Computed values

Ru(CH3C(O)CHC(CH2)O)(acac)2 adsorbed on Ru(10-15), acac: acetylacetonate
functional: rev-vdW-DF2
nearest-neighbour distance from adsorbate Ru to surface Ru: 2.55 Å
minimum adsorbate–surface C–Ru distance: 2.18 Å
minimum adsorbate–surface O–Ru distance: 2.00 Å
longest C-C bond length in the adsorbate: 1.51 Å
maximum Ru-O bond length within the adsorbate: 2.18 Å
maximum C-O bond length within the adsorbate: 1.35 Å